Calculated properties

crystal; space group; case; theory; remark; result
Cd₂Zn₄SeS₅; #1; +1% uniaxial strain along [001]; r2SCAN; -; "distance from S to its farthest first-shell neighbor 2.550 Å; strain averaged over the two transverse directions -0.321 %"
InGa2Si; Pmmm; on the lattice of InGa2Al; r2SCAN; -; "ħω_p (directional average) 9.556 eV; (ρλ)_avg over directions 7.447 10⁻¹⁶ Ω m²"
Pt₃Se₄Te₂; #12; -; r2SCAN+D3(BJ); -; density of states within about 0.4 eV of the Fermi energy 0.291 states/eV per atom
Hf2Cr3Mn; R-3m; +1.2% uniaxial strain along [11-20]; PET-OMat-S (machine-learned potential); -; "E_strained − E_unstrained 1.036 meV per atom; uniaxial stress (tension positive) 1.956 GPa"
Pb₄Se₃Te; #65; -; HSE06; -; calculated energy band gap 0.64 eV
ScHOSe; #11; -; MACE-MPA-0+D3(BJ) (machine-learned potential); -; "arithmetic mean of the Voigt and Reuss shear moduli 34.01 GPa; isotropic Young's modulus in the Voigt–Reuss–Hill (VRH) scheme 88.76 GPa; polycrystalline Poisson's ratio ν (Hill average) 0.305; polycrystalline P-wave velocity 5.379 km/s; transverse sound velocity vt of the polycrystalline aggregate 2.850 km/s; Debye temperature from elastic constants 393.7 K"
CsRbScInO₄; #10; -; r2SCAN; -; Sc-site bond length averaged over the 6 nearest neighbours 2.192 Å
intermetallic Ba₂SrLa₃Ca₆; #107; -; PBEsol; -; mean atomic volume 42.5 Å³ per atom
Cd₂SnSiAs₄; #121; -; LDA; -; mean atomic volume 25.2 Å³ per atom
cesium sodium iridium chloride (Cs₂NaIrCl₆); #225; -; MACE-MPA-0+D3(BJ) (machine-learned potential); -; bulk modulus K 25 GPa
Ca₂FeCo₃Si₂P₂; #5; +2.4% biaxial strain in the (001) plane, other dimensions held; PET-MAD-S 1.6 (machine-learned potential); without LO-TO splitting; top zone-centre optical mode 383 cm-1
magnesium cadmium telluride (MgCd₄Te₅); #82; -; r2SCAN; -; mean atomic volume 34.9 Å³ per atom
NiTaP2; P63/mmc; -; r2SCAN; -; mean atomic volume 14.0 Å³ per atom
AgSrCO₃F; #187; -; PBEsol; doubtful; directional harmonic mean hole mass ⟨1/mh*⟩⁻¹ 1.877 m_e
Ba2LaNbO6; C2/m; +2% uniaxial strain along [100]; LC-ωPBE; without LO-TO splitting; top zone-centre optical mode 803 cm-1
gallium aluminum selenide (GaAlSe₃); #9; -; LDA; -; mean atomic volume 23.7 Å³ per atom
CsKNaSb; P-3m1; -1.5% uniaxial strain along [11-20]; HSE06; without LO-TO splitting; top zone-centre optical mode 151 cm-1
intermetallic TiCoAl; #107; -0.5% uniaxial strain along [001]; HSE06; -; "density of states within about 0.2 eV of the Fermi energy 0.556 states/eV per atom; average Fermi velocity 3.105 10⁵ m/s; E_strained − E_unstrained 0.168 meV per atom; uniaxial stress (tension positive) -0.769 GPa"
lanthanum aluminum silicide (LaAlSi); #187; -; r2SCAN; -; mean atomic volume 23.1 Å³ per atom
intermetallic MgRhPtAl; #216; -; PBEsol; -; mean atomic volume 14.1 Å³ per atom
actinium lanthanum thallium sulfide (AcLaTl₂S₄); #10; -; LAK; -; directional harmonic mean hole mass ⟨1/mh*⟩⁻¹ 0.464 m_e
ScGaN2; R-3m; -; HSE06; -; calculated energy band gap 2.62 eV
Sn₂SiC; #156; -1% uniaxial strain along [0001]; LDA; without LO-TO splitting; top zone-centre optical mode 558 cm-1
Ti₃TaNb₂Mn₃Ru₃; #35; -; HSE06; -; formation energy per atom -0.23 eV per atom